Computed values

HgAcO6I (space group P312), biaxial ε_∥ = -1.5%, (0001) plane / DFT (r2SCAN) (remark: without LO-TO splitting) / top zone-centre optical mode 717 cm⁻¹
SnGeSi4 (space group P3m1) / PET-MAD-S 1.6 (machine-learned potential) / cell volume per atom 22.8 Å³/atom
Al2CuAgSe4 (space group I-4) / hybrid DFT (HSE06) / ΔE_f -0.78 eV/atom
ZrHfSiP (space group R3m), using the HfZrAsP cell parameters / DFT (PBEsol) / 300 K lattice-scattering resistivity in the basal plane 89.44 uOhm cm / phonon-limited resistivity along the c axis at 300 K 72.57 uOhm cm / electron-phonon coupling constant λ 0.762 / electron mean free path at 300 K 2.127 nm
VGeAs (space group I4mm) / DFT-LDA / cell volume per atom 14.1 Å³/atom
Nb2CoPd3 (space group C2) / DFT (PBEsol) / K_0 222 GPa
Ta2VSi2 (space group P4/mbm) / PET-OMAD-S (machine-learned potential) / frequency of the lowest Γ-point optical mode (negative values denote imaginary frequencies) 79.50 cm⁻¹
NbSi2 (space group Cmcm), biaxial ε_∥ = +2.4%, (001) plane / DFT (PBEsol) / electronic density of states near the Fermi level (within about 0.2 eV) 0.434 states/eV per atom / strain energy 14.27 meV/atom / average in-plane stress (σ_xx + σ_yy)/2 (tensile > 0) 6.249 GPa
YLaCN2O2 (space group P3m1), under 15 GPa pressure / hybrid DFT (HSE06) / calculated band gap 5.23 eV
AlZn2Mn3 (space group Cmmm) / DFT-LDA / net magnetic moment μ 1.34 Bohr magnetons per atom
Ni4CdSb (space group C2/m) / DFT (r2SCAN) / ΔE_f 0.08 eV/atom
VH (space group Cccm) / DFT (PBEsol) / cell volume per atom 7.7 Å³/atom